{"formula": "D022 NbPd3", "case": "Re-for-Nb substitution, 1 in 9", "xc": "r²SCAN", "density of states within about 0.4 eV of the Fermi level [states/eV per atom]": 0.519}
{"formula": "monoclinic Al2GeMgN4", "sg": "#6", "xc": "r²SCAN+D3(BJ)-ATM", "calculated widest gap near the Fermi level [eV]": 2.850, "calculated gap between filled and empty levels [eV]": 2.850}
{"formula": "hexagonal HfInIr", "sg": "#189", "case": "(10-10)-oriented surface, 8.8 Å film", "xc": "r²SCAN+SOC", "density of states within about 0.2 eV of the Fermi level [states/eV per atom]": 0.455}
{"formula": "tetragonal Pb4SnTe5", "sg": "#139", "case": "(1 1 0)-oriented surface, 9.6 Å film", "xc": "GAM", "ionization energy [eV]": 4.2}
{"formula": "hexagonal HfN", "sg": "#194", "case": "(11-20)-oriented surface, 6.3 Å film", "xc": "r²SCAN", "work function [eV]": 3.6, "expt.": "HfN (Fm-3m): work function = 3.7 eV"}
{"formula": "rhombohedral Fe3Mg2P", "sg": "#166", "xc": "PBEsol", "remark": "not the ground state", "lattice constant a [Å]": 4.890, "lattice constant c [Å]": 11.07}
{"formula": "rhombohedral InOSc3", "sg": "#166", "xc": "LDA", "density of states within about 0.4 eV of the Fermi level [states/eV per atom]": 0.703}
{"formula": "Cu2O", "sg": "Cmcm", "case": "(100) surface, 7.4 Å film", "xc": "r²SCAN", "surface energy [J/m2]": 0.5}
{"formula": "CdPb4Te5", "case": "thin (100)-oriented layer, about 8 Å thick ({322} on the underlying cubic axes), with Se for the outermost Te", "xc": "PBEsol+D3(BJ)", "calculated smallest direct gap [eV]": 0.585}
{"formula": "monoclinic Cu8GaY3", "sg": "#8", "case": "Pd-for-Cu substitution (site 2 of 4), 1 in 24", "xc": "r²SCAN", "lattice constant a [Å]": 8.843, "lattice constant b [Å]": 5.103, "lattice constant c [Å]": 8.960, "mean distance from the doped site to its 6 nearest neighbours [Å]": 2.656, "change in volume per atom [%]": 0.460}
{"formula": "tetragonal Cu2Se4SnZn", "sg": "#121", "case": "Zr-for-Cu substitution, 1 in 10", "xc": "SevenNet-0 (machine-learned potential)", "substitution energy [eV]": -1.3}
{"formula": "orthorhombic Co4Ni3Ru", "sg": "#25", "case": "(1 1 0)-oriented surface, 8.1 Å film", "xc": "r²SCAN", "density of states within about 0.2 eV of the Fermi level [states/eV per atom]": 0.881, "spin polarisation near the Fermi level [%]": -64.63, "largest spin moment on one atom [μB]": 2.071}
{"formula": "cubic B12Tb", "sg": "#225", "case": "(0 0 1)-oriented surface, 7.4 Å film", "xc": "PBEsol+SOC", "density of states within about 0.2 eV of the Fermi level [states/eV per atom]": 0.624, "largest spin moment on one atom [μB]": 5.687, "largest orbital moment on one atom, in size [μB]": 1.281}
{"formula": "trigonal ordered HgS0.5Se0.5", "sg": "#156", "case": "neutral antisite S on the Se sublattice, 36-atom cell, from the pure elements", "xc": "PET-OMat-S (machine-learned potential)", "defect formation energy [eV]": 0.1}
{"formula": "rhombohedral C7Hf2Ta5", "sg": "#166", "case": "B-for-C substitution (site 4 of 4), 4.76% B", "xc": "PBEsol", "density of states within about 0.4 eV of the Fermi level [states/eV per atom]": 0.279}
{"formula": "IrPt4Pd3", "sg": "C2/m", "case": "Au substituting for Pd (next to 4 Pd and 8 Pt), 1 in 12", "xc": "r²SCAN", "substitution energy [eV]": 0.2}
{"formula": "monoclinic FeN2Sr", "sg": "#14", "xc": "HSE06", "density of states within about 0.4 eV of the Fermi level [states/eV per atom]": 0.233}
{"formula": "tetragonal AgBO2", "sg": "#122", "xc": "SevenNet-l3i5 (machine-learned potential)", "lowest optical phonon at the zone centre (negative if imaginary) [cm⁻¹]": 98.29}
{"formula": "HfPd2Au", "sg": "P4/mmm", "case": "(110) surface, 9.7 Å film", "xc": "r²SCAN", "calculated band gap [eV]": 0.0}
{"formula": "monoclinic Al3Ga2In3P8", "sg": "#8", "case": "Tl-for-In substitution (site 2 of 3), 1 in 6", "xc": "vdW-DF2", "remark": "doubtful: it includes the strain energy of another functional's geometry", "substitution energy [eV]": 1.2}
{"formula": "trigonal FrLi3S2", "sg": "#164", "xc": "HSE06", "volume [Å³/atom]": 34}
{"formula": "RbMgBO3", "sg": "P213", "case": "neutral B interstitial, 24-atom cell", "xc": "r²SCAN", "largest shift of a host atom [Å]": 1.779}
{"formula": "tetragonal In5Rh2Zn", "sg": "#84", "case": "(0 0 1)-oriented surface, 3.6 Å film", "xc": "HSE03", "remark": "doubtful: it includes the strain energy of another functional's geometry", "surface energy [J/m2]": 1.3}
{"formula": "CeSn", "sg": "P63/mmc", "case": "(10-10) surface, 11.3 Å film", "xc": "HSE06", "work function [eV]": 2.5}